Simulation summary

hydroxylated α-cristobalite SiO2(101) (single silanols, 4.9 OH/nm²), reaction Zr-O-H* + InMe3 → Zr-O-InMe2* + CH4 (next cycle's ligand exchange; following O-H* + ZrCl4 → O-ZrCl3* + HCl and then O-ZrCl3* + H2O → O-ZrCl2(OH)* + HCl and then O-ZrCl2(OH)* + H2O → O-ZrCl(OH)2* + HCl and then O-ZrCl(OH)2* + H2O → O-Zr(OH)3* + HCl; the grafted Zr is bonded to one O and one OH of the surface), A_cell = 1.63 nm²; r2SCAN+rVV10 (remark: this method missed its lab check on barriers); ΔE‡ relative to the adsorbed reactants 0.51 eV; energy of the transition state with respect to the infinitely separated reactants -0.42 eV; largest energy rise from any state to any later state along the reaction coordinate, including product desorption 0.51 eV